{"formula": "shorted FeCAP made of (001)-oriented Pca21 HfO2 and W(110) electrodes", "case": "10 cation planes, bcc W strained to fit the film, abrupt monodomain, fluorite (cubic) polarization reference, planes counted outward from the interface P points away from", "xc": "r²SCAN+rVV10", "remark": "not checked against measurements", "out-of-plane polar offset Δz(cation–anion) at cation plane 8 [angstrom]": 0.31, "out-of-plane polar offset Δz(cation–anion) at cation plane 9 [angstrom]": 0.31}